{"formula": "Si (elemental silicon)", "case": "interstitial F atom next to substitutional Sb, C3v-symmetric defect, net charge 0", "xc": "PBEsol at r2SCAN's lattice", "F–Si bond length at the defect (64-site supercell, single k-point) [Å]": 1.777}